Computed values

Formula & System & Functional & Remark & Result \\
\hline
F at the coincidence interface of Cu(111) with Si-terminated 3C-SiC(111) & one solute atom per 0.72 nm², matched at 13:9 surface cells, rotated by 13.9°, SiC strained by -1.4% and -1.4% & RPBE & the same calculation in r2SCAN missed its lab check; an idealized interface, with no sites tried inside the SiC; the conductor would break within itself first & Rice-Wang change in work of separation per solute atom, solute on the Cu fracture surface (negative if embrittling) 0.03 eV \\
the aqueous reaction HOOCCOOH + W(O)2(OH)(OW(O)2(OH)) → W(O)2(OH)(OC(O)(C(O)(OH))) + W(O)2(OH)2 & undissociated molecules at 1 mol/L in pure water, no explicit solvent & DLPNO-CCSD(T)/CBS//B3LYP-D4 plus ωB97M-V/SMD solvation & checked against only a few measurements & reaction free energy at 25 °C 40.0 kJ mol⁻¹ \\
wurtzite AlN with Mg on 8.33% of the cation sites and Si on 8.33% of the cation sites & (0001) film at +3% biaxial strain, one quasi-random Al40Mg4Si4N48 cell, lowest unconstrained path found for polarization reversal in 48 formula units & r2SCAN & not checked against measurements & activation barrier for ferroelectric switching 70.2 meV per formula unit \\
CH3NC(CH3)NCH2 adsorbed on Al/Cu-terminated η2-CuAl(001) (axes b < c < a) & - & RPBE//rev-vdW-DF2 & the same calculation in rev-vdW-DF2 missed its lab check on binding energies & harmonic-oscillator adsorption free energy at 10 Pa, 200 °C -0.89 eV; harmonic-oscillator adsorption free energy at 10 Pa, 300 °C -0.58 eV; harmonic-oscillator adsorption free energy at 10 Pa, 400 °C -0.27 eV \\
otherwise H-covered Si(110) & band of the Si-H stretch of SiH bonded to Ge and two Si (one mode per cell) beside the reacting site before the step SiH2Cl2(g) → SiHCl2* + H* (at two bonded surface atoms (bare Ge and bare Ge)), 1.3 nm² cell & PBEsol & - & mean length of the bonds involved in the stretch 1.513 Å \\
La-for-Ti substitution in amorphous Ru₅₀Ti₅₀ & averaged over the different sites & PBEsol on r2SCAN geometries & not checked against measurements; a learned potential made the glass; only 1 site gave a value & energy of substitution with La and Ti chemical potentials taken from the bulk elements 2.00 eV \\
gallium nitride (GaN) & substitutional Ir on the Ga site, charge -1, spin 3/2, about C3v symmetry, nucleus: Ga with 4 N at 1.91 to 1.95 Å, 3.25 Å from the atom with the most spin, mean of 3 alike & PBEsol on HSE06 geometries & - & ⁶⁹Ga quadrupole coupling constant -9.82 MHz; site spin magnetisation (Voronoi-cell integration) 0.013 electrons \\
gaseous Ir(EtCp)(CO)2 & name: dicarbonyl(ethylcyclopentadienyl)iridium & G0W0@ωB97X-D3(BJ)//ωB97X-D3(BJ) & not checked against measurements & EB of occupied level 25 (numbered from the HOMO, degenerate levels grouped) 27.7 eV; EB of occupied level 26 (numbered from the HOMO, degenerate levels grouped) 33.9 eV \\
gaseous Cr(thd)3 & from the crystal with space group C2/c, 4 formula units per primitive cell, hypothetical packing copied from the Sc analogue, an ordered model of a disordered crystal & rev-vdW-DF2 & - & dipole moment magnitude 0.65 D; mean Cr-O bond length 1.946 Å \\
α-Ga2O3 (R-3c) with F on 4.17% of the O sites (2.6×10²¹ cm⁻³) & periodic array of neutral dopants, at the undoped r2SCAN lattice, no spin-orbit coupling & TASK on r2SCAN geometries & the same calculation in HSE06 missed its lab check & calculated Eg(doped) − Eg(undoped), taken between host-like band edges -0.150 eV \\
cadmium telluride (CdTe) & substitutional F on the Te site, charge state -1 & r2SCAN & such values missed their lab check, which had only other elements & initial-state chemical shift of the Te 3d binding energy with respect to the defect-free host, averaged over 4 atoms located 5.1 Å from the center of the defect -0.42 eV \\
fluorinated β-Ga2O3(010), with 11.6 F per nm² & ligand transfer F* + SiH2Cl2 → Cl* + SiH2FCl, which hands Cl to a top Ga atom (originally bonded to 3 F and 2 O), 1.37 nm² cell & rev-vdW-DF2//r2SCAN+rVV10 & r2SCAN+rVV10 missed its lab check on barriers; a lower path may exist; the surface is metastable, as it has a lower form & activation barrier relative to the adsorbed state 0.07 eV; transition-state energy relative to the separated reactants -0.53 eV; barrier for the reverse step, starting from the adsorbed products 0.23 eV \\
reaction N2H4* → 2 NH2* on Ru(0001) precovered with 1.9 (MeCp) per nm² & supercell area of 1.59 nm² & harmonic transition-state theory on r2SCAN+rVV10//rev-vdW-DF2 & the same calculation in rev-vdW-DF2 missed its lab check on clean surfaces' barriers; any barrier to entering the layer is left out & log10(sr) at 300 °C, with sr the reactive sticking coefficient without blocking by the layer 0.0 \\
pyridine adsorbed on α-quartz SiO2(10-10) with 7.6 vicinal silanols per nm² & undissociated, 0.76 molecules/nm² & r2SCAN+rVV10 & - & surface deformation energy 0.32 eV; adsorbate strain energy (distortion/interaction analysis) 0.02 eV; interaction energy (E_int) of the distorted fragments, adsorbate and surface -1.17 eV; nonlocal correlation contribution to the adsorption energy (dispersion) -0.25 eV \\
an extra La atom in amorphous TiN & relaxed from the largest voids, mean over sites & PBEsol on r2SCAN geometries & the same calculation in r2SCAN missed its lab check; a learned potential made the glass; an estimate, as the glass settled further at some sites; single hops understate the barrier to diffusion & dissolution energy at the saddle point of the lowest-barrier hop, relative to bulk La 2.38 eV \\
monoclinic zirconia & substitutional Os on the Zr site, charge -1, spin 1/2, about C1 symmetry, nucleus: O with 1 Os at 2.01 Å and 2 Zr at 2.01 to 2.15 Å, 2.01 Å from the atom with the most spin & HSE06 & - & ¹⁷O A-tensor eigenvalue of smallest magnitude 2.02 MHz; oxygen-17 hyperfine interaction tensor eigenvalue with the middle absolute value 4.72 MHz; principal component of A(¹⁷O) with the largest absolute value -15.3 MHz; core spin-polarisation contribution to A_iso(¹⁷O) 3.53 MHz \\